{"compound": "monoclinic AlCsS₂", "space_group": "C2/c", "system": "+2.4% uniaxial strain along [010]", "method": "PBEsol", "low-frequency dielectric constant": 8.2}